Within rev-vdW-DF2, the band of the O-H stretch of OH bonded to Hf (mixed with the O-H stretch of OH bonded to Hf and In; one mode per cell) at the reacting site after the step Hf-O-H* + InMe3 → Hf-O-InMe2* + CH4 (earlier: HfCl4 binds at O-H and loses Cl as HCl, then H2O replaces the grafted group's Cl with OH, releasing HCl (three times)) on α-cristobalite SiO₂(101) with a single-silanol density of 4.9 nm⁻² (A_cell = 1.6 nm²) (remark: such values missed their lab check in r2SCAN+rVV10; the product may have lower forms) is found to have an ω_harm of 3731 cm-1.